DFT results

rSCAN gives Al5P3As2 (I-4m2) ((110) biaxial strain, ε∥ = -2.25%, ε⊥ = 0) a total energy per atom referenced to zero strain of 13.68 meV per atom and a mean in-plane stress σ∥ (positive = tensile) of -4.739 GPa.
SevenNet-0 (machine-learned potential) predicts that CoNi2Si6 (P-3m1) (-1.2% uniaxial strain along [0001]) has a total energy per atom referenced to zero strain of 0.610 meV per atom and a uniaxial normal stress (compression negative) of -1.120 GPa.
PET-OMat-S (machine-learned potential) gives corundum-type Ti2O3 (R-3c) (+1% (0001) biaxial strain) a total energy per atom referenced to zero strain of 1.591 meV per atom and a mean in-plane stress σ∥ (positive = tensile) of 2.377 GPa.
MACE-MPA-0 (machine-learned potential) gives SrGa2As2 (P21/c) (-1% (001) biaxial strain) a total energy per atom referenced to zero strain of 0.902 meV per atom and a mean in-plane stress σ∥ (positive = tensile) of -0.578 GPa.
MEAM (force field) predicts that CoPd (R-3m) (+1% uniaxial deformation along [0001]) has a total energy per atom referenced to zero strain of 1.323 meV per atom and a uniaxial normal stress (compression negative) of 3.220 GPa.
PET-OMat-S (machine-learned potential) gives Ti5NbC3N3 (Cm) (-2.4% uniaxial deformation along [100]) a total energy per atom referenced to zero strain of 7.025 meV per atom and a uniaxial normal stress (compression negative) of -9.248 GPa.
PBE gives cubic BaZrO3 (Pm-3m) (+0.8% biaxial strain in the (110) plane) a total energy per atom referenced to zero strain of 1.568 meV per atom and a mean in-plane stress σ∥ (positive = tensile) of 2.307 GPa.
PBE predicts that GeHf2O6 (C222) (+0.5% (100) biaxial strain) has a total energy per atom referenced to zero strain of 0.248 meV per atom and a mean in-plane stress σ∥ (positive = tensile) of 0.406 GPa.
PBEsol predicts that delafossite CuInO2 (-0.5% (10-10) biaxial strain) has a total energy per atom referenced to zero strain of 0.758 meV per atom and a mean in-plane stress σ∥ (positive = tensile) of -1.380 GPa.
MEAM (force field) predicts that L12 MnNi3 (-1% uniaxial deformation along [111]) has a total energy per atom referenced to zero strain of 0.848 meV per atom and a uniaxial normal stress (compression negative) of -2.410 GPa.
LDA predicts that naumannite (Ag2Se) (-1.5% (001) biaxial strain) (remark: doubtful: it relaxed to a cell whose proportions differ from the given one's by over 8%) has a total energy per atom referenced to zero strain of 2.345 meV per atom and a mean in-plane stress σ∥ (positive = tensile) of -1.283 GPa.
GFN1-xTB (tight binding) gives Sn3Ge5 (P3m1) (+1% uniaxial deformation along [1-100]) a total energy per atom referenced to zero strain of 0.508 meV per atom and a uniaxial normal stress (compression negative) of 0.618 GPa.
Tersoff (force field) gives wurtzite ZnO (P63mc) ((0001) biaxial strain, ε∥ = -2.4%, ε⊥ = 0) a total energy per atom referenced to zero strain of 14.63 meV per atom and a mean in-plane stress σ∥ (positive = tensile) of -8.699 GPa.
SevenNet-0 (machine-learned potential) gives Sn3Ge3Si2 (P3m1) (+1% (11-20) biaxial strain) a total energy per atom referenced to zero strain of 1.161 meV per atom and a mean in-plane stress σ∥ (positive = tensile) of 0.693 GPa.
PET-OMat-S (machine-learned potential) gives NbCoAl2 (P4/mmm) (+2.25% shear strain between [110] and [001]) a total energy per atom referenced to zero strain of 2.324 meV per atom and a tangential stress of 2.264 GPa.
PET-OMat-S (machine-learned potential) gives GaTaO4 (Cmc21) (-2% (010) biaxial strain) a total energy per atom referenced to zero strain of 6.074 meV per atom and a mean in-plane stress σ∥ (positive = tensile) of -3.875 GPa.